When tetragonal Zn2Cu4VSc (P4/mmm) is calculated with r2SCAN + spin-orbit coupling, the magnetic anisotropy constant is 0.0061 MJ/m³ and the magnetic anisotropy energy is 0.0041 meV per magnetic atom.
When tetragonal Al4NiFe3 (P4/mmm) is calculated with r2SCAN + spin-orbit coupling, the magnetic anisotropy constant is -0.58 MJ/m³ and the magnetic anisotropy energy is -0.12 meV per magnetic atom.
We ran r2SCAN + spin-orbit coupling on orthorhombic Co3Si (Pmmn) and found that its magnetic anisotropy constant is 1.53 MJ/m³, its magnetic anisotropy energy is 0.13 meV per magnetic atom, its magnetic anisotropy field is 3.4 T, its magnetic hardness parameter is 1.24 and its bound on the energy product is 251 kJ/m³.
When tetragonal Fe6GeSi (P4/mmm) is calculated with r2SCAN + spin-orbit coupling, the magnetic anisotropy constant is 0.0097 MJ/m³ and the magnetic anisotropy energy is 0.0010 meV per magnetic atom.
When CrNi12Si3 (P4/mmm) is calculated with r2SCAN + spin-orbit coupling, the magnetic anisotropy constant is -0.11 MJ/m³ and the magnetic anisotropy energy is -0.12 meV per magnetic atom.
We ran r2SCAN + spin-orbit coupling on trigonal ZnFeV (P3m1) and found that its magnetic anisotropy constant is -0.33 MJ/m³ and its magnetic anisotropy energy is -0.039 meV per magnetic atom.
When tetragonal ScCu2GdO2Se2 (P4mm) is calculated with r2SCAN + spin-orbit coupling, the magnetic anisotropy constant is 0.16 MJ/m³ and the magnetic anisotropy energy is 0.13 meV per magnetic atom.
When Ba3ZnRu2O9 (P63/mmc) is calculated with r2SCAN + spin-orbit coupling, the magnetic anisotropy constant is 0.084 MJ/m³ and the magnetic anisotropy energy is 0.054 meV per magnetic atom.